compound  symmetry  system  method  remark  result
SiCl* + H* → HCl* + Si* step on the Si-terminated (112) facet of tetragonal MoSi2  -  -  rev-vdW-DF2  this method missed its lab check; the surface itself rearranges  reaction barrier referenced to the separately adsorbed reactants 1.51 eV
dissociation step *CHCHCHCHCH → *CHCHCH + *C2H2 on the (111) facet of Cu  -  -  optB88-vdW//rev-vdW-DF2  the same calculation in rev-vdW-DF2 missed its lab check  barrier height from the adsorbed reactant to the transition state 1.39 eV
Si0.5Ge0.5(100), with OH on each dimer's Si and H on its Ge, on alternate sides of the row  -  reaction Ge-H* + BuSH → Ge-SBu* + H2 (BuSH = butanethiol), in-plane cell area 1.22 nm²  rev-vdW-DF2//r2SCAN+rVV10  not checked against measurements; one random arrangement of the alloy  energy change of reaction from isolated reactants to adsorbed products -0.91 eV; overall energy change of reaction from isolated reactants to isolated products -0.85 eV; desorption energy of the gaseous by-product 0.06 eV
Pbcn ZrO2 (010) slab in vacuum (2 cation layers)  -  indexing cell: 5.0 × 5.6 × 5.2 Å, adsorbates: none  one-shot HSE06 on r2SCAN+rVV10 orbitals and geometries  not checked against measurements; the Pbcn crystal isn't quite a minimum; the film left that phase as it relaxed, and what it became depends on the search  slab energy in excess of the bulk crystal divided by the total area of both surfaces 1.134 J/m²; energy difference E − Em (m: bulk monoclinic P21/c phase) 1030.6 meV per cation
BaTiO3 (perovskite)  -  (111)-oriented film under -2% biaxial strain, space group R3m, pseudocubic setting with a ≤ b ≤ c  r2SCAN+rVV10  not checked against measurements  polar displacement parallel to a averaged over titanium sites 0.087 Å; site-averaged Ti polar displacement δb 0.087 Å; site-averaged Ti polar displacement δc 0.087 Å
distorted, bare (100) slab of cubic TaN  -  O atom (bonded to H and C, and to Ta of the surface) of intact adsorbed HCOOH, adsorption density 0.65 nm⁻²  PBEsol ΔSCF on r2SCAN+rVV10 geometries  not checked against measurements; the thin slab distorts; the surface is metastable, as it has a lower form; the slab is probably too thin, so it may be 0.4 eV off; at best metastable, as a reacted form is lower  O 1s BE shift (adsorbate-free surface WF added, ref. O bound to H and C in HCOOH gas) -3.74 eV
the gas-phase dissociative electron attachment e⁻ + AlH3(AsH3) → AlH2(AsH3)⁻ + H  -  -  PBE0-D3(BJ)//ωB97X-D3(BJ)  not checked against measurements  reaction threshold energy from thermochemistry at 0 K 2.47 eV
amorphous InGaZnO4 with a surface OH concentration of 6.9 per nm²  -  reaction O-H* + O-Sn(NMe2)3* → (O)2Sn(NMe2)2* + HNMe2 (later ligand exchange; following O-H* + Sn(NMe2)4 → O-Sn(NMe2)3* + HNMe2; the grafted Sn is bonded to two O of the surface), in-plane supercell area 1.16 nm²  r2SCAN+rVV10  one patch of a glass that a learned potential made  zero-point correction to the activation barrier -0.04 eV
β-Ga2O3  C2/m  C on O's site next to Ti on Ga's site, charge +1, at a 3-fold site of O and a 6-fold site of Ga, Cs symmetry, atom: the defect's C, with 1 O, 2 Ga and 1 Ti as neighbours  DFT-r2SCAN  -  on-site IFC along the stiffest principal axis (rest of the lattice fixed) 24.2 eV/Å²; intermediate principal value of the onsite force-constant tensor Φii (all other atoms clamped) 22.0 eV/Å²; lowest eigenvalue of the single-atom Hessian (all other atoms frozen) 17.7 eV/Å²
OH-terminated amorphous SiO2 (4.1 OH nm⁻²)  -  reaction O-H* + Hf(NEtMe)4 → O-Hf(NEtMe)3* + HNEtMe (Hf(NEtMe)4 = tetrakis(ethylmethylamido)hafnium) at a full inhibitor layer of butylphosphonic acid (bound by BuPO3H2 + OH* → PC4H10O3* + H2O; 3.4 per nm²), in-plane cell area 1.45 nm², pressure of the gas 10 Pa  transition-state theory on r2SCAN+rVV10  not checked against measurements; from a constrained structure, not a true saddle; one patch of a glass that a learned potential made; the slab has a lower form; with estimated vibrations  log10 of the prefactor of the reaction from the adsorbed state in s⁻¹ at 250 °C 8.7; log10 of the surface reaction rate constant relative to the adsorbed state, k in s⁻¹, T = 250 °C -42.1
the gas-phase reaction Mg(SMe)2 → Mg(SMe) + SMe  -  -  ωB97M(2)//PBE0-D3(BJ)  not checked against measurements  bond dissociation enthalpy, ΔH_298 300.8 kJ/mol
fivefold-coordinated site on the α-AlF3 (01-12) surface  -  ligand transfer F* + Al(CH3)3 → CH3* + AlF(CH3)2, which hands CH3 to a top Al atom (originally bonded to 5 F), 1.92 nm² slab cell  HSE06-D3(BJ)//r2SCAN+rVV10  not checked against measurements  adsorption energy before reaction (negative if bound) -1.83 eV; ΔEr from isolated reactants to desorbed products 0.72 eV
gaseous ReCl  -  name: rhenium monochloride  PBE0-D3(BJ)//ωB97X-D3(BJ)  not checked against measurements; includes a large, rough spin-orbit shift; a ground state's spin is unsure  IE_v 7.77 eV; adiabatic ionization energy 7.75 eV; EA_v 1.33 eV; adiabatic electron affinity (EA_a) 1.55 eV
B-Ta2O5  C2/c  K on Ta's site  DD-RSH-CAM  this charge state isn't settled  closest potassium–oxygen distance, charge state -4 2.30 Å; off-centre displacement of the K atom at charge -4 0.11 Å
monoclinic P21/c Hf0.5Zr0.5O2 with 6.25% cation-site Lu doping and 1.56% of O sites vacant for charge compensation  -  film constrained in plane to the (111) net of the polar phase, biaxially strained by 0%, own lowest-energy orientation, alloy modeled by one Hf15Zr15Lu2O63 SQS  r2SCAN+rVV10  the monoclinic phase is strongly distorted  mean Bader charge on Lu atoms 2.22 e; mean Bader charge on Hf atoms 2.73 e; mean Bader charge on Zr atoms 2.69 e; mean Bader charge on O atoms -1.36 e
bare Mo(110)  -  tetrakis(dimethylamido)hafnium adsorbed on a full inhibitor layer of butanethiol (bound by BuSH → C4H9S* + ½ H2; 5.9 per nm²), less one molecule per cell,, 1.54 nm² cell, gas at 10 Pa  transition-state theory on optB88-vdW//r2SCAN+rVV10  not checked against measurements; with estimated vibrations  log10 of the equilibrium fractional coverage by the intact molecule at 250 °C, ignoring reactions -8.4
gas-phase dissociative ionization e⁻ + Mg(EtCp) → Mg⁺ + EtCp + 2 e⁻  -  -  CCSD(T)//ωB97X-D3(BJ)  not checked against measurements  reaction threshold energy from thermochemistry at 0 K 9.53 eV
clean TiN(100) surface  -  reaction PhSH → SPh* + H* (by S-H scission, with the H going to the surface's N; PhSH = benzenethiol), in-plane cell area 1.16 nm², pressure of the gas 10 Pa  transition-state theory on rev-vdW-DF2//r2SCAN+rVV10  this method missed its lab check on sticking probabilities  log10 of the surface reaction rate constant relative to the adsorbed state, k in s⁻¹, T = 250 °C 11.4
second intermediate in the aqueous cleavage of the Si-Si bond of Si(BH3⁻)(SiH3)(OH)-SiH3 (a cluster model of silicon with boron) by OH⁻  -  3 further explicit waters, etchant at 1 mol/L, associative path; at this point: with the bond broken and a new group on the center  B3LYP-D4/C-PCM  continuum solvation is poor at so high a charge  length of the Si–Si bond to the leaving group 4.280 Å
iridium cluster containing 4 atoms, supported on cobalt(0001)  -  adsorbed without reacting with the surface  r2SCAN+rVV10  this method missed its lab check; a larger cell may hold a lower, longer shape; rests on an intact structure that is metastable against reacting with the surface  energy of the heaped or upright form less the flat-lying form 1.55 eV
wurtzite-type Al0.67Sc0.33N with boron substituted on 8.33% of the cation sites  -  (0001) epitaxial film, -1% biaxial strain, alloy modeled by one Al28Sc16B4N48 SQS  r2SCAN+rVV10  not checked against measurements  vL along c at constant D 8.28 km/s
2H-WSe2  -  La-on-W substitution, using elemental reference phases for the atomic chemical potentials  rev-vdW-DF2 with HSE06 band edges  not checked against measurements  formation energy ΔEf with the Fermi level at the center of the bandgap 0.80 eV; equilibrium charge state for a mid-gap Fermi level -1 e
the gas-phase dissociative ionization e⁻ + InMe(OSiMe3) → In(OSiMe3)⁺ + CH3 + 2 e⁻  -  -  PBE0-D3(BJ)//ωB97X-D3(BJ)  not checked against measurements  reaction threshold energy from thermochemistry at 0 K 8.91 eV
AlH(CH3)I adspecies on the Al termination of Al3Ta(110)  -  -  rev-vdW-DF2  -  nearest-neighbour distance from adsorbate Al to surface Al 2.68 Å; d_min(Al–Ta), adsorbate Al to surface Ta 2.79 Å; d_min(H–Al), adsorbate H to surface Al 1.74 Å; d_min(I–Al), adsorbate I to surface Al 2.79 Å; d(Al–C) in the adsorbate 1.98 Å; d(C–H) in the adsorbate 1.10 Å